Simulation summary

compound	space group	case	method	In-O bond length (most elongated bond of this type) under a tensile strain of 0% [angstrom]	In-O bond length (most elongated bond of this type) under a tensile strain of 1% [angstrom]	In-O bond length (most elongated bond of this type) under a tensile strain of 2.5% [angstrom]	In-O bond length (most elongated bond of this type) under a tensile strain of 5% [angstrom]	In-O bond length (most elongated bond of this type) under a tensile strain of 7.5% [angstrom]	In-O bond length (most elongated bond of this type) under a tensile strain of 10% [angstrom]
In2O3	Ia-3	bixbyite-type structure, in tension along [111], other stresses relaxed	r2SCAN	2.228	2.247	2.276	2.335	2.410	2.507